DFT (r2SCAN) predicts that an O atom (bonded to 3 In and 1 Zn; 3.75 Å from the defect) at an O vacancy with one H 2.8 Å away (charge -1; as H on metal; the missing O was bonded to 3 In; the metals nearest to the vacant site are In at 1.4 Å, Zn at 2.0 Å, Zn at 2.4 Å, In at 2.5 Å and Zn at 3.2 Å) in amorphous oxide of In and Zn in the atomic ratio 2:1 (remark: not checked against measurements; a learned potential made the glass; the structure isn't a minimum in HSE06; it may ionize in a larger cell; metals trap two of the electrons, and in HSE06 such forms are almost never as stable as charge +1; without the cell's charged background, about 0.2 eV higher per unit of positive charge; with the core hole its sign may differ) has an initial-state O 1s core-level binding energy shift relative to the O average in the defect-free film of -0.13 eV and a defect-induced initial-state shift in the O 1s binding energy of the same atom of -0.14 eV.

PBEsol on HSE06 geometries gives Pd_Hf in monoclinic hafnia (charge +2, spin 1, about C1 symmetry, nucleus: Pd with 6 O at 1.94 to 2.10 Å, part of the defect, 2.0 Å from the atom with the most spin) (remark: transition-metal guests' couplings missed their lab check; the orbital term is left out, and may be large) an anisotropic hyperfine parameter b for ¹⁰⁵Pd (A∥ = a + 2b) of 4.62 MHz.

DFT-PBEsol gives the band of the Si-O stretch of OH bonded to Si (mixed with the bend of OH bonded to Si; motion of the slab's own bonds; 5 modes per cell) at the reacting site before the step Hf-O-H* + AlMe3 → Hf-O-AlMe2* + CH4 (earlier: HfCl4 binds at O-H and loses Cl as HCl, then H2O replaces the grafted group's Cl with OH, releasing HCl (three times)) on low-cristobalite SiO2(101) (single-silanol coverage: 4.9 nm⁻²) (lateral cell size 1.6 nm²) a mean internuclear distance r of the bonds taking part in the stretch of 1.632 Å.

rev-vdW-DF2//r2SCAN+rVV10 gives the reaction O-ZnEt* + O → O-ZnO* + Et (ligand's substitution by a radical; following O-H* + ZnEt2 → O-ZnEt* + C2H6; the grafted Zn is bonded to one O and one OH of the surface) on hydroxylated wurtzite ZnO(0001) with 5.6 bridging OH/nm² (1.08 nm² slab cell) (remark: not checked against measurements; charge probably enters the slab's conduction band, so it's sensitive to the k-mesh and method; its electronic state is in doubt; no saddle was found; other bonds change too; the polar slab has an unscreened field; the surface has already gained unpaired spins) an Ea (relative to the adsorbed state) of 0.71 eV and an energetic span δE, max(Ej − Ei) with state j after state i, desorption included of 0.71 eV.

DFT (r2SCAN) gives C on Ga's site in Ga7AlAs8 (space group F-43m) (an ordered alloy, on the 4a site with 4 As neighbours at a mean 2.46 Å) a Q_Bader(C), q = +1 of -0.82 e, a Q_Bader(C), q = 0 of -0.76 e and a Q_Bader(C), q = -1 of -0.92 e.

r2SCAN+rVV10 predicts that the band of the symmetric Ir-Si stretch of SiH2 bonded to three Ir (mixed with the rock of SiH2 bonded to three Ir; bend of IrH bonded to 9 Ir and Si; one mode per cell) at the reacting site before the step SiH3* → SiH2* + H* (earlier: SiH4 dissociates at its bond to H) on bare Ir(111) (1.0 nm² cell) (remark: not checked against measurements; one H had left the Si atom beforehand, which the equation doesn't show) has a per-cell infrared absorption intensity for light polarized normal to the surface of 0.2 km/mol.

LAK on r2SCAN geometries gives an O atom (bonded to 2 Ga and 1 Zn; 3.33 Å from the defect) at interstitial H (charge -1; as H on metal; nearest metals Zn at 1.8 Å, In at 1.9 Å, Ga at 2.9 Å, Zn at 2.9 Å and In at 3.1 Å) in amorphous oxide with a metal composition of In:Ga:Zn = 1:4:1 (remark: such values missed their lab check; a learned potential made the glass; usually not the lowest form at this charge) a nuclear quadrupole coupling constant C_Q of ¹⁷O of 4.47 MHz.

rev-vdW-DF2 gives the band of the antisymmetric B-H stretch of BH2 bonded to Si and Sn (one mode per cell) at the reacting site after the step BH3(g) → BH2* + H* (at the two atoms of one dimer (bare Si and bare Sn)) on pristine Si(001)(2×1) (lateral cell size 2.4 nm²) (remark: the product may have lower forms) a mean internuclear distance r of the bonds taking part in the stretch of 1.208 Å.

LC-ωPBE-D3(BJ)/SMD//B3LYP-D4 gives the aqueous cleavage of the Si-O bond of Si(OSiH3)2(O⁻)-OSiH3 (a cluster model of SiO2 in an alkali) by F⁻ (extra explicit waters: 3, etchant: 1 M, mechanism: associative) (remark: this method missed its lab check; continuum solvation is poor at so high a charge) a complexation free energy at 25 °C (reactant complex minus separated reactants) of 28.3 kJ/mol, a Gibbs free energy of the first transition state (Si-F bond formation) relative to the separated reactants at 25 °C of 76.0 kJ/mol, a Gibbs free energy of the intermediate (adduct) relative to the separated reactants at 25 °C of 54.1 kJ/mol and a Gibbs free energy change from the separated reactants to the product complex at 25 °C of 55.3 kJ/mol.

r2SCAN-D4/SMD//B3LYP-D4 predicts that F⁻-induced Si-Ge bond rupture with NH4⁺ present in the Si(GeH3)3-GeH3 cluster model of SiGe in aqueous media (3 additional explicit water molecules, 1 M preassociated etchant, associative pathway) (remark: this method missed its lab check) has a Gibbs free energy change from the separated reactants to the product complex at 25 °C of 20.2 kJ/mol.

LAK on r2SCAN geometries predicts that an In atom (neighbours O at 2.13, 2.15, 2.16, 2.17, 2.18 and 2.42 Å; nearest metal Ga at 2.86 Å; 5.12 Å from the defect) at an O vacancy with one H 3.4 Å away (charge 0; as H on metal; the missing O was bonded to 1 Ga and 3 Zn; the metals nearest to the vacant site are Zn at 1.7 Å, Ga at 1.8 Å, Zn at 2.0 Å, In at 3.2 Å and Ga at 3.5 Å) in amorphous oxide with a metal composition of In:Ga:Zn = 3:2:1 (remark: not checked against measurements; a learned potential made the glass; the isotropic part lacks core polarization; this form is never the stable one in HSE06) has an isotropic ¹¹⁵In HFCC of 43.6 MHz, a ¹¹⁵In HFCC (smallest-magnitude principal component) of 39.6 MHz, an intermediate-magnitude principal value of the ¹¹⁵In hyperfine tensor of 40.1 MHz and a principal hyperfine parameter Aii of ¹¹⁵In (largest in magnitude) of 51.1 MHz.

DD-PBE0 on HSE06 geometries gives Mn_Ga in IGZO (InGaZnO4) (space group No. 10) (Ga and Zn ordered in rows, charge -1, spin 5/2, about Cs symmetry, nucleus: O with 1 Mn at 2.08 Å and 3 In at 2.15 to 2.18 Å, 2.08 Å from the atom with the most spin) a ¹⁷O A_iso of -7.96 MHz, a uniaxial hyperfine constant b of the oxygen-17 nucleus (A∥ = a + 2b) of -0.79 MHz, an eQV_zz/h at the ¹⁷O nucleus of 1.24 MHz and a net spin within the atom's Voronoi cell of 0.060 electrons.

HISS gives a •In≡P2O dangling bond with an added Cl, near the Al2O3/InP(001) interface with In termination (0.4 Å inside InP from interface 1, the cation-terminated top InP (001) surface capped by Al2O3) (remark: one site in one model; the site was built around H, so may be tight; a lower structure may be missing; the passivant also bonds to other atoms; not checked against measurements) an E_bind of Cl (isolated-atom reference, positive = stable against loss of the atom), same charge 0 with and without the atom of 3.98 eV and a binding energy relative to an isolated Cl atom with the Fermi level at the conduction band minimum of InP (positive = bound) of 3.98 eV.

r2SCAN+rVV10 gives the band of the in-plane vibration of H bonded to three Ru (2 modes per cell) at the reacting site after the step Pt(MeCp)Me3 → C9H15Pt* + H* (Pt(MeCp)Me3 dissociates at a C-H bond of the ring's methyl) on bare Ru(0001) (1.0 nm² cell) (remark: such values missed their lab check in r2SCAN+rVV10; the product may have lower forms) a harmonic vibrational frequency (intensity-weighted average) of 727 cm-1 and a harmonic frequency of the deuterated isotopologue (D replacing H) of 514 cm-1.

PBE0-D3(BJ)/SMD//B3LYP-D4 predicts that the aqueous cleavage of the Si-H bond of SiH-H on an edge of a ten-atom cage cut from silicon and capped with H, as on a (100) face (a cluster model of silicon) by OH⁻ with N(CH3)4⁺ (3 additional explicit water molecules, 1 M preassociated etchant, associative pathway) (remark: this method missed its lab check; in ωB97M-V/SMD it lies below a neighboring minimum, so is no barrier from that side) has a Gibbs free energy change at 25 °C from the isolated reactants to the third transition state (transfer of hydrogen) of 38.5 kJ/mol.

DFT (r2SCAN) gives a free-standing 1.07 nm thick (10-11) film of VSi2 (space group P6222) (23 atomic layers, both faces Si-terminated and cut 0.60 Å above the next Si layer) (remark: magnetic here, unlike the bulk, perhaps spuriously) a relaxed interlayer distance between layers 1 and 2 from the top of 0.039 Å, a relaxed interlayer distance between layers 2 and 3 from the top of 0.579 Å and a relaxed interlayer distance between layers 3 and 4 from the top of 0.476 Å.

r2SCAN on HSE06 geometries predicts that the Fe_Ga–Zn_Ga pair in alpha-gallium nitride (charge -1, spin 5/2, about Cs symmetry, nucleus: Ga with 4 N at 1.94 to 1.95 Å, 3.19 Å from the atom with the most spin) (remark: the isotropic part lacks core polarization; in a test radical the isotropic part was over 25% off the all-electron value) has an isotropic hf interaction constant a of ⁶⁹Ga of 7.20 MHz and a Ga-69 dipolar hyperfine constant A_dip (A∥ = A_iso + 2A_dip) of 0.92 MHz.

r2SCAN+rVV10 predicts that an adsorbed W monomer on Ag(111) stretched biaxially by 3% has a shortest distance to an Ag atom at the most stable adsorption site of 2.74 Å, an adsorption height at the most stable site, measured from the clean surface's topmost atom of 2.06 Å, a Bader charge at the most stable site of 0.23 e, an unsigned Hirshfeld spin moment of the adatom in its ground-state adsorption site of 4.33 μB and a ΔE(hcp − fcc) of 0.015 eV.

r2SCAN+rVV10 predicts that the ligand transfer F* + TiCl4 → Cl* + TiFCl3, which hands Cl to a top Hf atom (originally bonded to 6 F; already with 2 Cl in place of as many F) on HfF4(100) (1.52 nm² cell) has a ZPE correction to the adsorption energy before reaction of 0.03 eV.

rev-vdW-DF2 predicts that the surface reaction SiH3CH3* → SiH2CH3* + H* on CoSi (100), Co/Si-terminated, carrying 1.9 EtCp per nm² beforehand (simulation cell of 1.56 nm² in the surface plane) has a Si-H bond length in the transition state (breaking bond) of 2.57 Å, an absolute value of the transition-state imaginary frequency, frozen slab of 415 cm-1, a transition-state net Bader charge of the adsorbate of -0.26 e and a ΔZPE‡ (forward) of -0.08 eV.

r2SCAN+rVV10 gives the reaction O-GaCl2* + H2O → O-GaCl(OH)* + HCl (co-reactant's ligand exchange; following O-H* + GaCl3 → O-GaCl2* + HCl; the grafted Ga is bonded to one O and one OH of the surface) on hydroxylated bixbyite In2O3(111) with 3.4×10¹⁴ cm⁻² bridging OH groups (1.78 nm² slab cell) an interatomic distance of the newly created Ga-O bond in the reaction product of 1.83 Å.

r2SCAN+rVV10 gives an N atom (in a molecule with no bond to the surface; bonded to C and Mo; one of 2 alike) of intact adsorbed Mo(NtBu)2(NMe2)2 on β-Si3N4(0001) with 6.0 NH2 and 6.0 NH per nm² (coverage 0.67 per nm²) a bond length d(N-C) of 1.44 Å, a bond length d(N-Mo) of 1.75 Å and a z coordinate relative to the highest non-hydrogen atom of the slab without adsorbate of 5.5 Å.

RPBE predicts that B at the Σ17 (530)[001] symmetric tilt grain boundary in bcc W (one solute atom per 0.88 nm²) (remark: the same calculation in r2SCAN missed its lab check) has a ΔE_seg for the lowest-energy segregation site, bulk W interstitial reference (negative = attractive) of -3.60 eV.

DD-PBE0 + transition-state theory with r2SCAN prefactors gives oxygen vacancy in amorphous Ga–Zn–O (Ga:Zn = 5:1) (174-atom supercell, sample 1) (remark: a learned potential made the glass; not checked against measurements; corrected for the glass's own relaxation; a lower path may be missing) a log10 of the diffusion pre-exponential factor D0 in cm²/s, charge state +2, 100 to 400 °C of -1.7.

RPBE on r2SCAN geometries gives Ga on Al's site in RuAl (space group Pm-3m) (rich limits set by the pure elements or spontaneous vacancies, ignoring other compounds) (remark: not checked against measurements) a solution energy of Ga under Ru-rich conditions, relative to bulk Ga of -0.54 eV and a solution energy of Ga under Al-rich conditions, relative to bulk Ga of 0.73 eV.

HSE06 on r2SCAN geometries gives an O atom (bonded to 3 Ga at 1.88 to 1.91 Å) in amorphous In-Ga oxide (In:Ga = 1:2) (defect-free, quenched sample 4) (remark: such values missed their lab check; a learned potential made the glass) a nuclear quadrupole coupling constant C_Q of ¹⁷O of 6.36 MHz.

LAK on r2SCAN geometries gives a Ga atom (bonded to 4 O; 3.47 Å from the defect) at an O vacancy holding one H (charge -1; as H on metal; the missing O was bonded to 2 Ga and 1 Zn; nearest metals Ga at 1.2 Å, Ga at 1.7 Å, Zn at 2.7 Å, Ga at 3.5 Å and Zn at 3.6 Å) in amorphous oxide of Ga and Zn in the atomic ratio 1:1 (remark: such values missed their lab check; a learned potential made the glass; metals trap two of the electrons) a ⁷¹Ga quadrupole coupling constant (C_Q) of -19.2 MHz.

LAK ΔSCF on r2SCAN geometries predicts that the metal atom (of those within 4 Å) whose 1s level changes most at interstitial H (charge +1) in amorphous In-Zn oxide (In:Zn = 1:5) (remark: not checked against measurements; a learned potential made the glass; without the cell's charged background, about 0.2 eV higher per unit of positive charge; some sites include a lasting rearrangement of the glass) has an average Zn 2p binding energy shift for 25 sites occupied by Zn, with respect to the Zn average in the defect-free film of 0.19 eV, a Zn 2p CLS (min. of 25 Zn sites, site BE minus average Zn BE in the defect-free film) of -0.37 eV, a Zn 2p chemical shift with respect to the average Zn 2p binding energy in the defect-free film, highest of 25 sites where that atom is zinc of 0.87 eV, an average Zn 2p chemical shift for zinc bonded to 3 O (3 sites, relative to the mean zinc binding energy in the defect-free film) of 0.61 eV and an average Zn 2p chemical shift for zinc bonded to 4 O (21 sites, relative to the mean zinc binding energy in the defect-free film) of 0.14 eV.

rev-vdW-DF2 gives solid Sr(C9H10BN6)2 (C9H10BN6 has SMILES c1cnn([BH-](n2cccn2)n2cccn2)c1) (molecular solid, P21/c, 4 f.u. per primitive cell) (remark: this method missed its lab check on differences between like compounds) a change in zero-point vibrational energy (ZPVE) upon sublimation of -4.8 kJ/mol.

transition-state theory with Eckart tunneling on CCSD(T)//ωB97X-D3(BJ) gives HfI4 + CH3SH → Hf(CH3S)I3 + HI (gas-phase protonolysis) (remark: the same calculation in ωB97M-V missed its lab check on rates; its basis overbinds saddles with such heavy atoms, so the barrier is probably too low) a log10 rate constant (cm3 molecule-1 s-1, 100 °C, high-P limit) of -22.6, a log10 rate constant (cm3 molecule-1 s-1, 200 °C, high-P limit) of -20.7, a log10 rate constant (cm3 molecule-1 s-1, 300 °C, high-P limit) of -19.5 and a log10 rate constant (cm3 molecule-1 s-1, 400 °C, high-P limit) of -18.5.

r2SCAN on HSE06 geometries predicts that K_Al in wurtzite aluminum nitride (space group No. 186) (charge -1, spin 1/2, about Cs symmetry, nucleus: Al with 4 N at 1.88 to 1.91 Å, 3.19 Å from the atom with the most spin) has a quadrupole coupling constant CQ(²⁷Al) of 2.48 MHz and a net spin within the atom's Voronoi cell of -0.001 electrons.

r2SCAN on PBEsol geometries predicts that copper atoms randomly occupying nickel lattice sites in nickel monoaluminide (NiAl) (space group No. 221) (24% of Ni sites, equivalent to 11.8 per 100 total lattice sites) has a DOS at EF of 0.29 states/(eV atom).